ZnO with 16.7% cation-site Ca doping in the layered-hexagonal (h-BN-type) phase, layers held planar, relaxed lattice parameters and positions (zero stress), one Zn40Ca8O48 SQS, no configurational averaging; HSE06 on r²SCAN+rVV10 geometries (remark: not checked against measurements); relative energy (wurtzite phase = 0): 103.9 meV per formula unit
zincblende Zn0.67Mg0.33O with 8.33% Sc and 4.17% charge-compensating vacancies on the cation sublattice, relaxed lattice parameters and positions (zero stress), one Zn26Mg16Sc4O48 SQS, no configurational averaging; HSE06 on r²SCAN+rVV10 geometries (remark: not checked against measurements); relative energy (wurtzite phase = 0): 58.6 meV per formula unit
rock salt Al0.75Sc0.25N with Zn on 8.33% of the cation sites and Ti on 8.33% of the cation sites, stress-free, one quasi-random Al28Sc12Ti4Zn4N48 cell; r2SCAN (remark: the same calculation in r2SCAN+rVV10 missed its lab check); relative energy (wurtzite phase = 0): 154.3 meV per formula unit
rock-salt ZnO with 4.17% Hf substitution and 4.17% compensating cation vacancies (both per cation site), relaxed lattice parameters and positions (zero stress), one Zn44Hf2O48 SQS, no configurational averaging; LDA (remark: the same calculation in r2SCAN+rVV10 missed its lab check); relative energy (wurtzite phase = 0): 126.2 meV per formula unit